First-principles data

La at the Ba position (LaBa) in hexagonal Ba$_{3}$Ac in P6$_{3}$/mmc (1/18 substitution) was studied in DFT (PBEsol), where its substitutional energy equals 0.32 eV. CuAu-I-type NiMn was studied in WC, where its total magnetic moment per atom equals 2.19 μ_B/atom. Within PW91, a hexagonal MgZnNF(11$\bar{2}$0) slab in P$\bar{6}$m2 (5.3 Å thick film) is found to have a VBM depth below vacuum of 4.60 eV. a tetragonal WNi(110) slab in P4/mmm (5.6 Å thick film) was studied in DFT (PBEsol), where its work function Φ equals 4.46 eV. KLaSiCO6 in Pmn21 was studied in PBE+D3(BJ), where its electron effective mass equals 0.62 m0. cubic CsKSiF$_{6}$ in F$\bar{4}$3m was studied in DFT (PBEsol), where its mean atomic volume equals 17.4 Å^3/atom. a tetragonal ordered Ba$_{0.5}$Sr$_{0.5}$Cl$_{2}$(101) slab in P4/mmm (8.2 Å thick film) was studied in DFT (PBEsol), where its surface energy equals 0.19 J/m2. Within DFT (PBEsol), neutral antisite Si on the Sn sublattice (SiSn) in trigonal SnSi$_{5}$C$_{6}$ in P3m1 (48 atoms per supercell) is found to have an avg. 1NN radial relaxation around the defect (+ outward, − inward) of -0.190 Å and a maximum atomic displacement in the host lattice of 0.237 Å. Within rev-vdW-DF2, CdZnS2 in P3m1 is found to have an E$_{f}$ of -0.80 eV/atom. A neutral B interstitial defect (B$_{i}$) in rhombohedral ordered Zr$_{0.2}$Ti$_{0.8}$N in R$\bar{3}$m (40 atoms per supercell) was studied in r2SCAN meta-GGA, where its N(E) within ~0.4 eV of E$_{F}$ equals 0.375 states/eV per atom. Within r2SCAN meta-GGA, F at the N position (FN) (site 3 of 3) in rhombohedral Zr$_{6}$CN$_{3}$ in R3 (1/9 substitution) is found to have a substitutional energy of -0.61 eV. A substitutional W dopant (WRe) in hcp rhenium (1/36 substitution) was studied in DFT (PBE) (remark: doubtful: it includes the strain energy of another functional's geometry), where its substitutional energy equals 0.54 eV. Within PBE0, orthorhombic ordered Hf$_{0.25}$Zr$_{0.25}$Ti$_{0.5}$O$_{2}$ in Pmm2 is found to have a calculated widest gap in the density of states around E$_{F}$ of 4.288 eV and a calculated highest occupied to lowest unoccupied eigenvalue gap of 4.288 eV. Within PW91, the (100) surface of Ga2AlPAs2 in I-4m2 (4.0 Å film) (remark: doubtful: it includes the strain energy of another functional's geometry) is found to have a surface energy of 0.53 J/m2. Within HSE06@PBE, orthorhombic HfSnO$_{4}$ in Cmmm is found to have a calculated direct band gap of 4.161 eV. Within WC, a trigonal NbVN$_{2}$(11$\bar{2}$0) slab in P3m1 (9.3 Å thick film) is found to have a work function Φ of 3.67 eV. an orthorhombic nickel germanide(001) slab (8.5 Å thick film) was studied in WC, where its surface energy equals 1.76 J/m2. a tetragonal LiAg$_{3}$(100) slab in I4/mmm (8.0 Å thick film) was studied in DFT (PBEsol) (remark: doubtful: the k-mesh, or the interpolation on it, may be too coarse), where its N(E) within ~0.2 eV of E$_{F}$ equals 0.443 states/eV per atom. a monoclinic ordered TiGe$_{0.5}$Si$_{1.5}$(100) slab in C2 (4.2 Å thick film) was studied in PET-OMat-S (machine-learned potential), where its surface energy equals 1.41 J/m2. The (11-20) surface of GaAlNAs in R3m (3.6 Å film) was studied in DFT (PBEsol), where its VBM depth below vacuum equals 5.66 eV. an epsilon-dititanium nitride(001) slab in P4$_{2}$/mnm (4.5 Å thick film) was studied in r2SCAN meta-GGA, where its surface energy equals 2.83 J/m2. Within MACE-MPA-0 (machine-learned potential), an alpha-gallium(010) slab (7.6 Å thick film) is found to have a surface energy of 0.60 J/m2. As measured, Ga (Cmce) has a mean surface energy of 0.77 J/m² (293 K). an orthorhombic ordered Sc$_{0.6}$In$_{0.2}$Al$_{0.2}$N(010) slab in Imm2 (6.7 Å thick film) was studied in r2SCAN meta-GGA, where its mean nearest-neighbour distance equals 2.168 Å, its extent of the slab's atomic coordinates along the surface normal equals 4.660 Å and its minimum interatomic distance equals 2.047 Å. Within WC, a (110) film of KHg2 (about 9 Å thick, with Au for the outermost Hg) is found to have a work function Φ of 3.05 eV.